Calculated properties

Q: What does HSE06 hybrid DFT give for Al-site La paired with Al-site C in alpha-Al2O3 (space group R-3c, #167) (charge +2, spin 1/2, about C1 symmetry, nucleus: O with 2 Al at 1.83 to 1.85 Å, 1 O at 2.08 Å and 1 La at 2.14 Å, with the most spin)?
A: The l = 1 component of the spin population in the atom's PAW sphere is 0.441 electrons.

Q: What does HSE06 hybrid DFT give for Hf-site vanadium in baddeleyite-type HfO2 (charge +2, spin 1/2, about C1 symmetry, nucleus: O with 3 Hf at 2.14 to 2.20 Å and 1 O at 2.44 Å, with the most spin) (remark: a lower, rearranged state exists)?
A: The l = 1 component of the spin population in the atom's PAW sphere is 0.627 electrons.